When the (1 1 0) surface of InSb-I (slab thickness = 9.4 Å) is calculated with PBE+D3(BJ), the valence band maximum below the vacuum level is 4.57 eV. When the (110) surface of InSb (F-43m) is measured, the ionisation energy is 4.84 eV (single crystal, (110) face, 1x1 surface).
We ran HSE03 on a (0001)-cut slab of Li₃Bi (~8 Å thick, outermost Li replaced by Na) and found that its valence band maximum below the vacuum level is 2.13 eV.
We ran DFT (PBEsol) on the (11-20) surface of InAlCTe in #160 (slab thickness = 3.6 Å) and found that its valence band maximum below the vacuum level is 5.07 eV.
When the (0 0 1) surface of rutile-type SiO₂ (slab thickness = 6.7 Å) is calculated with DFT (r2SCAN), the valence band maximum below the vacuum level is 7.18 eV. As measured, SiO2 (amorphous) has an ionisation energy of 9.4 eV.
We ran DFT (PBE) on the (11-20) surface of ordered In₀.₅Ga₀.₅N in #156 (slab thickness = 5.1 Å) and found that its valence band maximum below the vacuum level is 5.26 eV.
When the (11-20) surface of RbLaCl₄ in #166 (slab thickness = 10.2 Å) is calculated with PBE+D3(BJ), the valence band maximum below the vacuum level is 6.58 eV.
We ran HSE03 on the (0 1 0) surface of NbVO₅ in #8 (slab thickness = 3.7 Å) and found that its valence band maximum below the vacuum level is 7.74 eV.
We ran LAK on the (1 1 0) surface of HfSiTe₄ in #36 (slab thickness = 7.6 Å) and found that its valence band maximum below the vacuum level is 4.81 eV.
We ran DFT (PBEsol) on the (11-20) surface of B2NP in P3m1 (5.8 Å film) and found that its valence band maximum below the vacuum level is 5.30 eV.
When the (0001) surface of ilmenite-type MgTiO₃ (slab thickness = 4.6 Å) is calculated with PBE+U, the valence band maximum below the vacuum level is 4.94 eV.
We ran HSEsol on the (1 1 0) surface of HfSi₂C₃ in #36 (slab thickness = 9.9 Å) and found that its valence band maximum below the vacuum level is 4.09 eV.
We ran PBE+D3(BJ) on the (11-20) surface of ordered Cd₀.₂₅Zn₀.₇₅O in #156 (slab thickness = 8.2 Å) and found that its valence band maximum below the vacuum level is 5.87 eV.